Computed values

compound	symmetry	system	theory	remark	VBM depth below vacuum [eV]	observed
Al3PAs2(010) surface	Imm2, #44	d_slab = 6.0 Å	TPSS	-	5.6	-
ordered CdS0.75Te0.25(010) surface	Cm, #8	d_slab = 8.5 Å	r2SCAN+rVV10	-	6.1	-
ordered In0.2Ga0.8P0.2As0.8(010) surface	Imm2, #44	d_slab = 6.0 Å	mTASK	-	5.0	-
AgInGeO4(100) surface	I-4, #82	d_slab = 10.8 Å	DFT-LDA	-	7.2	-
PbZrO3	P21/c	(110) surface, 8.7 Å film	r²SCAN	-	5.1	-
ordered Cd0.75Hg0.25Te(11-20) surface	P3m1, #156	d_slab = 11.5 Å	HSE	-	5.7	-
Sr2ZrSnO6(010) surface	P21/c, #14	d_slab = 11.5 Å	SG4	-	5.7	-
Cd2HgTe3(010) surface	Imm2, #44	d_slab = 13.8 Å	r2SCAN+D3(BJ)-ATM	-	5.3	-
PdTl2Cl6(111) surface	Fm-3m, #225	d_slab = 11.2 Å	GGA-PBEsol	-	6.9	-
Cs2Al2P2S(010) surface	C2/m, #12	d_slab = 9.9 Å	DFT-LDA	-	3.8	-
ordered Ga0.4Al0.6As0.4Sb0.6(11-20) surface	R3m, #160	d_slab = 4.2 Å	TASK	-	5.5	-
PaCl4	I41/amd	(001) surface, 11.2 Å film	HISS	-	7.1	-
AsP5	-	neutral P vacancy (site 4 of 5) in a sheet, 30-atom cell	GGA-PBEsol	doubtful	5.0	-
CuIn2PSe2(100) surface	I-4m2, #119	d_slab = 10.3 Å	HSE12	-	5.1	-
SnGe4Si(100) surface	I-4m2, #119	hydrogen-terminated film, 4.1 Å thick	LAK	-	4.8	-
In2BiTe	Cmcm	(001) surface, 12.4 Å film	r²SCAN	-	4.2	-
La2Se3(0001) surface	R-3c, #167	d_slab = 6.5 Å	r²SCAN	-	4.5	-
ordered In0.8Ga0.2P0.4As0.6(100) surface	C2, #5	d_slab = 14.0 Å	HISS	-	5.0	-
K2HgSeTe(100) surface	P21/m, #11	d_slab = 15.9 Å	HISS+SOC	-	4.3	-
CaBiO2Cl(010) surface	P21/m, #11	d_slab = 4.1 Å	vdW-DF3-opt1	-	6.4	-
Ba2Si	Pnma	(001) surface, 5.0 Å film	HSE	-	1.8	-
NiRhF6	P312	(11-20) surface, 9.5 Å film	HSE	-	9.0	-
GaSb(11-20) surface	R-3m, #166	d_slab = 8.7 Å	GGA-PBEsol	-	4.6	GaSb (F-43m): ionisation energy = 4.8 eV (photoemission threshold)
SrTaF7(010) surface	P21/m, #11	d_slab = 14.4 Å	r2SCAN+rVV10+SOC	-	9.7	-